Task: estimate the rev-vdW-DF2 result for the cyclic adsorbate cyclo[CCH(O)CHCHCHCH] on a Mo(111) slab (remark: this method missed its lab check).
Answer: E_form (ref. H2O(g), CH4(g), H2(g)) 4.56 eV